First-principles data

r²SCAN run on amorphous indium gallium oxide (In:Ga = 3:1 in atomic ratio) with interstitial oxygen, charge 0, as a peroxide ion, with O bonded to In at 2.12 Å, In at 2.24 Å, and O bonded to In at 2.20 Å, In at 2.28 Å (remark: a learned potential made the glass) finished: bond distance R_O–O = 1.487 angstrom, harmonic wavenumber of the highest localised defect vibration (host immobilised) = 876 cm^-1, mean Bader charge on those oxygen atoms = -0.72 e
r²SCAN run on amorphous InGaZnO4 (quenching rate = 3 K/ps) containing one interstitial O2 molecule, charge -1, as a superoxide ion, with O bonded to Zn at 2.15 Å, and O bonded to Ga at 2.00 Å (remark: a learned potential made the glass) finished: bond distance R_O–O = 1.342 angstrom, harmonic wavenumber of the highest localised defect vibration (host immobilised) = 1092 cm^-1, mean Bader charge on those oxygen atoms = -0.43 e
r²SCAN run on defect of charge +2 consisting of holes self-trapped as a peroxide in an amorphous oxide of indium, gallium and zinc in the atomic ratio 10:1:1, charge +2, as a peroxide ion, with O bonded to In at 2.32 Å, In at 2.41 Å, In at 2.49 Å, and O bonded to In at 2.19 Å, In at 2.43 Å, In at 2.45 Å (remark: a learned potential made the glass; the holes would rather be in the valence band) finished: bond distance R_O–O = 1.500 angstrom, harmonic wavenumber of the highest localised defect vibration (host immobilised) = 821 cm^-1, mean Bader charge on those oxygen atoms = -0.72 e
r²SCAN run on O2_i molecule in a-In-Ga-Zn-O at an In:Ga:Zn atomic ratio of 3:1:2, charge -2, as a peroxide ion, with O bonded to Zn at 1.91 Å, and O bonded to Zn at 1.93 Å, Zn at 1.97 Å (remark: a learned potential made the glass; in a larger cell the conduction band may take its electrons) finished: bond distance R_O–O = 1.485 angstrom, harmonic wavenumber of the highest localised defect vibration (host immobilised) = 870 cm^-1, mean Bader charge on those oxygen atoms = -0.71 e
r²SCAN run on O2_i molecule in a-In-Ga-Zn-O at an In:Ga:Zn atomic ratio of 5:1:3, charge state 0, triplet O2, neither O atom bonded to a metal (remark: a learned potential made the glass) finished: bond distance R_O–O = 1.213 angstrom, harmonic wavenumber of the highest localised defect vibration (host immobilised) = 1524 cm^-1, mean Bader charge on those oxygen atoms = -0.07 e
r²SCAN run on amorphous indium gallium oxide (In:Ga = 2:1 in atomic ratio) with interstitial oxygen, charge 0, as a peroxide ion, with O bonded to Ga at 1.96 Å, Ga at 2.23 Å, and O bonded to Ga at 1.96 Å, In at 2.28 Å (remark: a learned potential made the glass) finished: bond distance R_O–O = 1.465 angstrom, harmonic wavenumber of the highest localised defect vibration (host immobilised) = 885 cm^-1, mean Bader charge on those oxygen atoms = -0.73 e
r²SCAN run on O2_i molecule in a-In-Ga-Zn-O at an In:Ga:Zn atomic ratio of 2:3:1, charge -1, as a superoxide ion, with O bonded to Ga at 1.97 Å, and O bonded to Ga at 2.12 Å (remark: a learned potential made the glass) finished: bond distance R_O–O = 1.330 angstrom, harmonic wavenumber of the highest localised defect vibration (host immobilised) = 1108 cm^-1, mean Bader charge on those oxygen atoms = -0.42 e
r²SCAN run on amorphous indium zinc oxide (In:Zn = 5:1 in atomic ratio) with interstitial oxygen, charge 0, as a peroxide ion, with O bonded to In at 2.13 Å, In at 2.21 Å, and O bonded to In at 2.14 Å, In at 2.33 Å, In at 2.63 Å (remark: a learned potential made the glass) finished: bond distance R_O–O = 1.484 angstrom, harmonic wavenumber of the highest localised defect vibration (host immobilised) = 867 cm^-1, mean Bader charge on those oxygen atoms = -0.70 e
r²SCAN run on an interstitial O2 molecule in amorphous In-Zn oxide (In:Zn = 1:5), charge -1, as a superoxide ion, with O bonded to Zn at 2.11 Å, Zn at 2.12 Å, and O bonded to Zn at 2.22 Å (remark: a learned potential made the glass) finished: bond distance R_O–O = 1.337 angstrom, harmonic wavenumber of the highest localised defect vibration (host immobilised) = 1101 cm^-1, mean Bader charge on those oxygen atoms = -0.45 e
r²SCAN run on O interstitial in amorphous Ga2O3, charge 0, as a peroxide ion, with O bonded to Ga at 1.86 Å, Ga at 2.16 Å, and O bonded to Ga at 1.90 Å, Ga at 2.16 Å (remark: a learned potential made the glass) finished: bond distance R_O–O = 1.464 angstrom, harmonic wavenumber of the highest localised defect vibration (host immobilised) = 935 cm^-1, mean Bader charge on those oxygen atoms = -0.71 e
r²SCAN run on O2_i molecule in a-In-Ga-Zn-O at an In:Ga:Zn atomic ratio of 5:1:6, charge -1, as a superoxide ion, with O bonded to Zn at 2.07 Å, In at 2.42 Å, and O bonded to In at 2.34 Å, In at 2.52 Å (remark: a learned potential made the glass) finished: bond distance R_O–O = 1.334 angstrom, harmonic wavenumber of the highest localised defect vibration (host immobilised) = 1104 cm^-1, mean Bader charge on those oxygen atoms = -0.41 e
r²SCAN run on molecular O2 interstitial defect in amorphous InZnO (In/Zn = 1/3), charge -2, as a peroxide ion, with O bonded to Zn at 2.02 Å, Zn at 2.08 Å, Zn at 2.20 Å, and O bonded to Zn at 2.02 Å, Zn at 2.03 Å (remark: a learned potential made the glass) finished: bond distance R_O–O = 1.483 angstrom, harmonic wavenumber of the highest localised defect vibration (host immobilised) = 855 cm^-1, mean Bader charge on those oxygen atoms = -0.71 e
r²SCAN run on amorphous indium gallium oxide (In:Ga = 1:5 in atomic ratio) with interstitial oxygen, charge 0, as a peroxide ion, with O bonded to Ga at 1.85 Å, Ga at 2.34 Å, and O bonded to Ga at 1.96 Å, In at 2.18 Å (remark: a learned potential made the glass) finished: bond distance R_O–O = 1.462 angstrom, harmonic wavenumber of the highest localised defect vibration (host immobilised) = 939 cm^-1, mean Bader charge on those oxygen atoms = -0.70 e
r²SCAN run on O2_i molecule in a-In-Ga-Zn-O at an In:Ga:Zn atomic ratio of 2:1:3, charge -2, as a peroxide ion, with O bonded to Zn at 2.02 Å, In at 2.30 Å, In at 2.33 Å, and O bonded to Zn at 2.04 Å, In at 2.29 Å, In at 2.33 Å (remark: a learned potential made the glass) finished: bond distance R_O–O = 1.534 angstrom, harmonic wavenumber of the highest localised defect vibration (host immobilised) = 822 cm^-1, mean Bader charge on those oxygen atoms = -0.74 e
r²SCAN run on O2_i molecule in a-In-Ga-Zn-O at an In:Ga:Zn atomic ratio of 1:3:2, charge -1, as a superoxide ion, with O bonded to Ga at 2.10 Å, and O bonded to no metal (remark: a learned potential made the glass) finished: bond distance R_O–O = 1.336 angstrom, harmonic wavenumber of the highest localised defect vibration (host immobilised) = 1137 cm^-1, mean Bader charge on those oxygen atoms = -0.42 e
r²SCAN run on molecular O2 interstitial defect in amorphous InZnO (In/Zn = 2/1), charge -2, as a peroxide ion, with O bonded to In at 2.26 Å, In at 2.35 Å, and O bonded to Zn at 2.10 Å, In at 2.32 Å, In at 2.35 Å (remark: a learned potential made the glass) finished: bond distance R_O–O = 1.478 angstrom, harmonic wavenumber of the highest localised defect vibration (host immobilised) = 837 cm^-1, mean Bader charge on those oxygen atoms = -0.71 e
r²SCAN run on molecular O2 interstitial defect in amorphous GaZnO (Ga/Zn = 2/1), charge state 0, triplet O2, neither O atom bonded to a metal (remark: a learned potential made the glass) finished: bond distance R_O–O = 1.206 angstrom, harmonic wavenumber of the highest localised defect vibration (host immobilised) = 1595 cm^-1, mean Bader charge on those oxygen atoms = -0.03 e
r²SCAN run on O2_i molecule in a-In-Ga-Zn-O at an In:Ga:Zn atomic ratio of 4:2:3, charge -1, as a superoxide ion, with O bonded to In at 2.40 Å, and O bonded to Ga at 2.03 Å, In at 2.60 Å (remark: a learned potential made the glass) finished: bond distance R_O–O = 1.317 angstrom, harmonic wavenumber of the highest localised defect vibration (host immobilised) = 1206 cm^-1, mean Bader charge on those oxygen atoms = -0.40 e
r²SCAN run on molecular O2 interstitial defect in amorphous InGaO (In/Ga = 1/1), charge state 0, triplet O2, neither O atom bonded to a metal (remark: a learned potential made the glass) finished: bond distance R_O–O = 1.211 angstrom, harmonic wavenumber of the highest localised defect vibration (host immobilised) = 1521 cm^-1, mean Bader charge on those oxygen atoms = -0.08 e
r²SCAN run on O2_i molecule in a-In-Ga-Zn-O at an In:Ga:Zn atomic ratio of 4:1:1, charge -1, as a superoxide ion, with O bonded to In at 2.22 Å, In at 2.65 Å, and O bonded to In at 2.32 Å (remark: a learned potential made the glass) finished: bond distance R_O–O = 1.316 angstrom, harmonic wavenumber of the highest localised defect vibration (host immobilised) = 1189 cm^-1, mean Bader charge on those oxygen atoms = -0.38 e
r²SCAN run on interstitial O in amorphous In-Zn oxide (In:Zn = 1:2), charge 0, as a peroxide ion, with O bonded to Zn at 1.94 Å, In at 2.29 Å, In at 2.55 Å, and O bonded to Zn at 1.99 Å, In at 2.18 Å (remark: a learned potential made the glass) finished: bond distance R_O–O = 1.485 angstrom, harmonic wavenumber of the highest localised defect vibration (host immobilised) = 858 cm^-1, mean Bader charge on those oxygen atoms = -0.70 e
r²SCAN run on an interstitial O2 molecule in amorphous In-Ga-Zn oxide (In:Ga:Zn = 1:1:2), charge -1, as a superoxide ion, with O bonded to Zn at 2.18 Å, and O bonded to Zn at 2.15 Å, In at 2.29 Å (remark: a learned potential made the glass) finished: bond distance R_O–O = 1.331 angstrom, harmonic wavenumber of the highest localised defect vibration (host immobilised) = 1164 cm^-1, mean Bader charge on those oxygen atoms = -0.40 e
r²SCAN run on self-trapped hole center in a-In2O3 (peroxide configuration, q = +2), charge +2, as a peroxide ion, with O bonded to In at 2.22 Å, In at 2.33 Å, In at 2.63 Å, and O bonded to In at 2.17 Å, In at 2.19 Å, In at 2.38 Å (remark: a learned potential made the glass; the holes would rather be in the valence band) finished: bond distance R_O–O = 1.533 angstrom, harmonic wavenumber of the highest localised defect vibration (host immobilised) = 790 cm^-1, mean Bader charge on those oxygen atoms = -0.72 e